Calculated properties

NaZn2Mg2 (space group I4/mmm); PET-OMat-S (machine-learned potential) (remark: doubtful: it relaxed to a cell whose proportions differ from the given one's by over 8%); lowest zone-center optical phonon frequency (negative if imaginary): 88.70 cm-1
Zr4Nb2C3N3 (space group P3m1); PET-OMat-S (machine-learned potential); lowest zone-center optical phonon frequency (negative if imaginary): 84.84 cm-1
IrPtO4 (space group P-3m1); PBE+D3(BJ); lowest zone-center optical phonon frequency (negative if imaginary): 29.61 cm-1
Ba2ZrNbO6 (space group Fm-3m); MACE-MPA-0 (machine-learned potential); lowest zone-center optical phonon frequency (negative if imaginary): 92.86 cm-1
SiGe (space group Pm), [001] axis strained by -3%, remaining dimensions unchanged; Tersoff (force field); lowest zone-center optical phonon frequency (negative if imaginary): 111.8 cm-1
AgCu2Ga (space group P4/mmm); MACE-MPA-0 (machine-learned potential) (remark: doubtful: it relaxed to a cell whose proportions differ from the given one's by over 8%); lowest zone-center optical phonon frequency (negative if imaginary): 110.3 cm-1
LiPdGa2 (space group Fm-3m), 15 GPa; PET-OMat-S (machine-learned potential); lowest zone-center optical phonon frequency (negative if imaginary): 185.1 cm-1
Tl3AsS3 (space group R3m), +2.25% [0001]/[11-20] shear strain; DFT-PBEsol; lowest zone-center optical phonon frequency (negative if imaginary): 23.81 cm-1
YSeH (space group P-6m2), +1.5% biaxial strain parallel to (0001), zero out-of-plane strain; DFT-PBE; lowest zone-center optical phonon frequency (negative if imaginary): 171.5 cm-1; ε∞ (isotropic average): 8.739; zero-frequency electronic refractive index (directional average): 2.956
SrMgSe2 (space group R-3m), (0001) in-plane biaxial strain of +0.75%; PBEsol+D3; lowest zone-center optical phonon frequency (negative if imaginary): 119.8 cm-1
ZrRu2Nb2N5 (space group Imm2); PET-OMat-S (machine-learned potential); lowest zone-center optical phonon frequency (negative if imaginary): -206.9 cm-1
fluorite-type PtAl2 (space group Fm-3m), (001) in-plane biaxial strain of -1%; RPBE; lowest zone-center optical phonon frequency (negative if imaginary): 224.8 cm-1
SnSi4C5 (space group P3m1); GFN1-xTB (tight binding); lowest zone-center optical phonon frequency (negative if imaginary): 88.06 cm-1
GeSi3 (space group P21/m); optB88-vdW; lowest zone-center optical phonon frequency (negative if imaginary): 67.81 cm-1
CaCdB4H16 (space group Cmm2); PET-OMat-S (machine-learned potential); lowest zone-center optical phonon frequency (negative if imaginary): -86.90 cm-1
rutile TiO2 (space group P42/mnm), +0.5% biaxial strain in the (001) plane; AM05; lowest zone-center optical phonon frequency (negative if imaginary): -73.78 cm-1